Within PBEsol+D3(BJ), trigonal Ga₃Al₅As₈ (space group P3m1) (P3m1 chemical order, 38% hetero-pairs) (remark: doubtful: it includes the strain energy of another functional's geometry) is found to have a ΔE_f of -0.31 eV per atom.

Fe2Ru2Ni (space group I4mm) was studied in PET-OMat-S (machine-learned potential) (remark: without LO-TO splitting), where its highest optical phonon frequency at Γ equals 262 cm-1.

monoclinic LiTaP₃O₁₀H (space group C2) was studied in r²SCAN (remark: doubtful: it includes the strain energy of another functional's geometry), where its ΔE_f equals -2.10 eV per atom.

Within r²SCAN, hexagonal Ba₃Cr₂SnO₉ (space group P6₃mc) is found to have a net spin moment of 0.27 μB per atom.

Within GGA-PBE, rhombohedral Fe₂Co₄PbSi (space group R3̄m) (biaxially strained by +1% in the (0001) plane) is found to have a density of states within about 0.2 eV of the Fermi energy of 0.659 states/eV per atom, a spin polarization around the Fermi energy of -30.51 %, a largest on-site spin moment of 2.762 μB, a strain energy E_s of 1.923 meV/atom and a half-trace of the in-plane stress tensor (compression negative) of 2.361 GPa.

Within HSE, antifluorite Mg2Sn (space group Fm-3m) is found to have a calculated energy band gap of 0.17 eV. As measured, Mg2Sn (Fm-3m) has a band gap of 0.21 eV (antifluorite, 298 K).

trigonal VMoAs₂ (space group P3m1) was studied in GGA-PBE, where its calculated energy band gap equals 0.00 eV.

Within DFT-LDA, YScAlN3 (space group Imm2) (remark: doubtful) is found to have an electron effective mass m* of 0.27 mₑ.

monoclinic GeSiO₄ (space group P2₁/c) was studied in TASK, where its calculated energy band gap equals 4.80 eV.

3C-SiC was studied in GGA-PBEsol, where its relative energy E_rel vs. the P63mc (form 1) polymorph equals 1.36 meV/atom.

orthorhombic MgCdSn₂Se₄ (space group Cmmm) (ε = +1.6% along [001], all other strain components zero) was studied in PBE+D3(BJ), where its density of states within about 0.2 eV of the Fermi energy equals 0.143 states/eV per atom.

ScAuZn (space group Cmcm) was studied in AM05, where its calculated energy band gap equals 0.00 eV.

Within PET-MAD-S 1.6+D3(BJ) (machine-learned potential), cubic HfGeSi₄N₈ (space group F4̄3m) is found to have a softest optical mode frequency at q = 0 (negative if unstable) of 186.9 cm-1.

Within GGA-PBEsol, tetragonal HfTiSiGeO₈ (space group I4̄m2) is found to have a crystallographic density D_x of 5.939 g/cm^3, a mean NN distance of 1.748 Å, a lattice constant a of 6.497 Å, a cell length c of 6.028 Å and a mean distance between the titanium site and the 8 closest atoms of 2.108 Å.

Within PET-OMAD-S (machine-learned potential), rhombohedral CdZnS₂ (space group R3m) is found to have a softest optical mode frequency at q = 0 (negative if unstable) of 53.36 cm-1.

Within PET-OMAD-S (machine-learned potential), hexagonal TaW₄CN₄ (space group P6̄m2) is found to have a cell volume per atom of 10.3 Å³ per atom.